Simulation summary

We ran Stillinger-Weber (force field) on Zn₂CdSe₃ [Cmc2₁] and found that its V/N is 24.3 Å^3/atom.